## a-InGaZnO$_4$ at a low density of 5.24 g/cm³, O atom (of a hydroxyl; neighbours Zn at 1.97 Å (which has 4 O), In at 2.12 Å (4 O), In at 2.49 Å (6 O); H at 0.975 Å; 0.97 Å from the defect) at interstitial H (charge +1; as a hydroxyl; nearest metals Zn at 2.4 Å, In at 2.6 Å, In at 2.9 Å, In at 3.1 Å and Ga at 3.2 Å)
LAK ΔSCF on r2SCAN geometries results
remark: a learned potential made the glass; without the cell's charged background, about 0.2 eV higher per unit of positive charge
XPS chemical shift ΔE$_b$ of the O 1s level relative to its mean in the defect-free film: 2.06 eV